DFT results

| crystal | space group | system | theory | remark | surface energy [J m⁻²] | experiment |
|---|---|---|---|---|---|---|
| tantalum(V) oxide (Ta₂O₅) | Pmmn | (010) surface plane, 6.5 Å thick layer | PET-MAD-S 1.6 (machine-learned potential) | - | 0.8 | - |
| B2 cobalt monoaluminide (110) | Pm-3m | 12.0 Å thick layer | SevenNet-l3i5 (machine-learned potential) | - | 1.8 | - |
| lithium iodide (LiI) | Fm-3m | (110) surface plane, 12.8 Å thick layer | r2SCAN+D3(BJ) | doubtful: it includes the strain energy of another functional's geometry | 0.3 | - |
| intermetallic AgCu₂Sn (100) | Pmn2₁ | 4.4 Å thick layer | DFT-PBEsol | - | 0.9 | - |
| B2 ruthenium monoaluminide (110) | Pm-3m | 4.2 Å thick layer | DFT-PBEsol | doubtful: it includes the strain energy of another functional's geometry | 2.7 | - |
| GeSiO4 | Cmmm | (010) surface, 9.3 Å film | DFT-PBE | - | 1.0 | - |
| barium monosilicide (BaSi) | Cmcm | (100) surface plane, 9.9 Å thick layer | SCAN | doubtful: it includes the strain energy of another functional's geometry | 0.8 | - |
| monoclinic InGaO3 | C2/m | (100) surface, 19.1 Å film | DFT (LDA) | doubtful: it includes the strain energy of another functional's geometry | 0.7 | - |
| MgZnSSe | R3m | (11-20) surface, 10.0 Å film | PBE+D3(BJ) | doubtful: it includes the strain energy of another functional's geometry | 0.7 | - |
| TiO2 | P6222 | (11-20) surface, 6.7 Å film | Buckingham (force field) | - | 0.5 | TiO2 (rutile, P42/mnm): mean surface energy = 2.2 J/m² (surface enthalpy) |
| ZnAl | R-3m | (11-20) surface, 8.6 Å film | WC | doubtful: it includes the strain energy of another functional's geometry | 1.1 | - |
| niobium(IV) carbide (NbC) | F-43m | (110) surface plane, 8.6 Å thick layer | DFT-PBE | - | 1.9 | NbC (Fm-3m): mean surface energy = 2.35 J/m² |